Compound & Theory & Remark & Smallest bond length between Ni of the adsorbate and Al of the surface [Å] & Shortest Ni(adsorbate)–Ni(surface) bond length [Å] & Smallest bond length between C of the adsorbate and Al of the surface [Å] & Smallest bond length between Cl of the adsorbate and Al of the surface [Å] & Maximum C–C bond distance in the adsorbate [Å] & Length of the Ni–Cl bond in the adsorbed state [Å] \\
\hline
Ni(CH3C(CH2)CH3)Cl adsorbed on Al-terminated NiAl(100) & rev-vdW-DF2 & a bond is so stretched that an adsorbate may be little more than its pieces & 2.34 & 2.73 & 2.08 & 2.29 & 1.57 & 2.34 \\